First-principles data

Formula  Symmetry  Method  Remark  Energy of formation [eV per atom]
Ga₂Ti₆BC  Fm3̄m, cubic  HSE06 hybrid DFT  -  -0.62
AlIn₃PSb₃  Amm2, orthorhombic  rVV10  -  -0.12
Cu2MnZrTe4  Fmm2  r2SCAN meta-GGA  -  -0.45
NbSn3S8  P-3m1  HSE06 hybrid DFT  doubtful: it includes the strain energy of another functional's geometry  -0.52
Pt₃Ti₃Ge₂C  I4̄m2, tetragonal  DFT (PBEsol)  -  -0.40
NbBiBa₂O₆  C2/m, monoclinic  r2SCAN meta-GGA  -  -2.75
AlIn₃Sc₃N₇  R3m, rhombohedral  PET-OMAD-S (machine-learned potential)  -  -0.96
CuGeF₆  P1̄, triclinic  MS-B86bl  doubtful: it includes the strain energy of another functional's geometry  -1.93
SnInNb  Cmcm, orthorhombic  HSE06 hybrid DFT  -  -0.04
BiK₃Te₄  I4̄3m, cubic  DFT (PBEsol)  -  -0.57
Mg₄Rb₂KCsAs₄  I4mm, tetragonal  PET-OMat-S (machine-learned potential)  -  -0.65
CsScO2  P63/mmc  DFT-LDA  -  -2.98
AlCu₄Mg₃  P4/mmm, tetragonal  r2SCAN+D3(BJ)-ATM+SOC  -  -0.12
In₂SMoO₈  Cmmm, orthorhombic  r2SCAN+D3(BJ)  -  -1.49
Co₂KAs₂  I4/mmm, tetragonal  HSE06 hybrid DFT  -  -0.17
PbTi  Cmcm, orthorhombic  PET-MAD-S 1.6 (machine-learned potential)  -  0.05